Calculated properties

With HISS, we obtain for δ′-NbN (space group P63/mmc) (-0.75% uniaxial strain along [1-100]) a lowest optical phonon at the zone centre (negative if imaginary) of 182.5 cm⁻¹. With N12, we obtain for LaPdBi2 (space group P4/nmm) a lowest optical phonon at the zone centre (negative if imaginary) of 22.96 cm⁻¹. Calculations on ordered Sc0.2In0.6Al0.2N (space group R3m) (uniaxial strain ε = +1% along [1-100]) with SevenNet-l3i5 (machine-learned potential) yield a lowest optical phonon at the zone centre (negative if imaginary) of 53.29 cm⁻¹. Calculations on RbHgAlF6 (space group P312) with N12 yield a lowest optical phonon at the zone centre (negative if imaginary) of 54.47 cm⁻¹. Calculations on ordered Al0.5Ga0.5NbSb (space group P-4m2) with PET-OMat-S (machine-learned potential) yield a lowest optical phonon at the zone centre (negative if imaginary) of 91.71 cm⁻¹. Calculations on phi-AgIn2 (space group I4/mcm) (-1.5% biaxial strain in the (110) plane) with r2SCAN meta-GGA yield a lowest optical phonon at the zone centre (negative if imaginary) of 45.68 cm⁻¹. Calculations on ordered Zr0.5Ti0.5As (space group P-3m1) with DFT (PBEsol) yield a lowest optical phonon at the zone centre (negative if imaginary) of 72.64 cm⁻¹. Calculations on MgZr3As (space group Pm-3m) with DFT-LDA yield a lowest optical phonon at the zone centre (negative if imaginary) of -72.57 cm⁻¹. With r2SCAN meta-GGA, we obtain for ordered Cd0.5Zn0.5GeBi2 (space group I-4) a lowest optical phonon at the zone centre (negative if imaginary) of 23.25 cm⁻¹. Calculations on ScHfIr2 (space group Cmmm) with MACE-MPA-0 (machine-learned potential) (remark: doubtful: it relaxed to a cell whose proportions differ from the given one's by over 8%) yield a lowest optical phonon at the zone centre (negative if imaginary) of 58.01 cm⁻¹. With HSE06+D3(BJ), we obtain for ordered Al0.5In0.5SiS3 (space group Cm) (uniaxial strain ε = +2.4% along [100]) a lowest optical phonon at the zone centre (negative if imaginary) of 69.06 cm⁻¹. Calculations on MoSi2-type Au2Al (space group I4/mmm) (+0.8% uniaxial strain along [110]) with DFT (PBEsol) yield a lowest optical phonon at the zone centre (negative if imaginary) of 89.27 cm⁻¹. With HSE06 hybrid DFT, we obtain for HfNi2P2 (space group I4/mmm) a lowest optical phonon at the zone centre (negative if imaginary) of 126.3 cm⁻¹. Calculations on Ga5AlPSb5 (space group P3m1) with DFT (PBEsol) yield a lowest optical phonon at the zone centre (negative if imaginary) of 28.85 cm⁻¹, a mean lattice thermal conductivity at 300 K of 13.84 W/(m K), a lattice thermal conductivity across the c axis at 300 K of 15.55 W/(m K) and a mean lattice thermal conductivity at 300 K with a single isotope of each element of 14.07 W/(m K). Calculations on BaAl2O4 (space group P6322) (+1.5% uniaxial strain along [1-100], other dimensions held) with rigid-ion Morse (force field) yield a lowest optical phonon at the zone centre (negative if imaginary) of 54.23 cm⁻¹. With DFT (PBEsol), we obtain for Sc3SbS3 (space group Cm) a lowest optical phonon at the zone centre (negative if imaginary) of 34.51 cm⁻¹.